Computed values

Sr2SiO4 in P21/m by r2SCAN meta-GGA => stiffness coefficient c46 -9.6 GPa
Tl2SrInI6 in R3 by r²SCAN+rVV10 => In spin moment magnitude (with SOC) 0.30 Bohr magnetons
Sc8SnS4 in I4/m by r2SCAN meta-GGA => stiffness coefficient c16 18.5 GPa
Rb2CaSn2S4 in C2/m by r²SCAN+rVV10 => occupied S 3p band centre relative to the VBM -2.93 eV
lanthanum polyphosphate in Cc by r2SCAN meta-GGA => hole effective mass mh* at 12° from [001] 5.6 m0, m* of holes at 12° from the normal to (100) 17 m0, mh* along b 25 m0
Gd3AsSe2 in Immm by r2SCAN meta-GGA => minimum Gd–As interatomic distance 2.87 Å, minimum Gd–Se interatomic distance 2.92 Å
Sc2MgCu2Au2Al in P-4m2 by r2SCAN meta-GGA => 3p orbital population per Al atom (occupied states) 2.8, DOS-weighted average of E − EF over occupied Al 3p states -3.29 eV
FrK5I6 in C2/m by r²SCAN+rVV10 => heat of formation -1.68 eV atom⁻¹
RaPb2BrF5 in P4/nmm by r2SCAN meta-GGA => average atomic basin volume of radium from Bader analysis 25.8 Å^3, average atomic basin volume of lead from Bader analysis 22.6 Å^3, average atomic basin volume of bromine from Bader analysis 37.6 Å^3, average atomic basin volume of fluorine from Bader analysis 13.8 Å^3
Tb3NS3 in Pnma by r2SCAN meta-GGA => hole effective mass along the c axis 0.83 m0, mh* along b 2.2 m0, hole effective mass along a 2.3 m0
LaScSn6 in P4/mmm by r2SCAN meta-GGA => ⟨q_Bader⟩(La) 1.35 e, ⟨q_Bader⟩(Sc) 1.45 e, ⟨q_Bader⟩(Sn) -0.47 e
NdFeGe2 in P-1 by r2SCAN meta-GGA => average atomic basin volume of neodymium from Bader analysis 20.4 Å^3, average atomic basin volume of iron from Bader analysis 13.9 Å^3, average atomic basin volume of germanium from Bader analysis 21.6 Å^3